Compound  Symmetry  Functional  Result
cubic Ti2OBr6  Pa-3, cubic  HSE  calculated least direct gap 4.02 eV; density 2.10 g/cm³; energy above competing phases 4 meV/atom
cubic HgMg3Se4  P-43m, cubic  HSE  calculated least direct gap 2.30 eV